When indium gallium scandium nitride (In4GaScN6) in Cm is calculated with optB88-vdW, the calculated band gap Eg is 0.90 eV.
When a sheet of WMo3S8 is calculated with GFN1-xTB (tight binding), the calculated band gap Eg is 1.44 eV.